First-principles data

substrate-free ZrO₂ film with a thickness of 8 cation layers, cut parallel to the (011) plane of the polar Pca21 crystal, spontaneous polarization along c, 1 O²⁻ per 38 Å² cell added at the face P points toward and removed at the face P points away from / one-shot HSE06 on r²SCAN+rVV10 orbitals and geometries (remark: not checked against measurements; includes the effect of the field from its faces' net charge; the bare film is only metastable; it may have no barrier to the lower form; only metastable) / energy change ΔE on adding charges to the faces of the bare film, per pair (negative if exothermic): 0.212 eV
substrate-free Hf₀.₅Zr₀.₅O₂ film with a thickness of 6 cation layers, cut parallel to the (010) plane of the polar Pca21 crystal, polar along c, Hf and Zr ordered in alternate layers, after adsorption of 1 H₂O on each face of the 27 Å² cell / PBEsol on r²SCAN+rVV10 geometries (remark: the same calculation in r2SCAN+rVV10 missed its lab check; the bare film is only metastable) / adsorption energy per H₂O relative to the bare film (negative if favorable): -1.828 eV
a free-standing (101) film of 5 cation layers cut from tetragonal (P42/nmc) HfO2, indexed on a 3.6 × 3.6 × 5.2 Å cell, with 1 × (O replaced by 2 F) on each face per 45 Å² cell / LDA on r²SCAN+rVV10 geometries (remark: not checked against measurements; the bare film is only metastable; it may have no barrier to the lower form; only metastable) / total-energy change per oxygen atom of the bare film replaced by 2 F, with uptake of HF and release of H₂O (exothermic if negative): -2.614 eV
substrate-free film with 6 layers of cations cut parallel to (001) from a theta-phase Al₂O₃ crystal (C2/m), indexed using lattice parameters 11.8, 2.9 and 5.6 Å, 2×1 simulation cell, 2 NH₃ per 34 Å² added to each of the two surfaces / r²SCAN+rVV10 (remark: not checked against measurements) / adsorption energy per NH₃ relative to the bare film (negative if favorable): -1.861 eV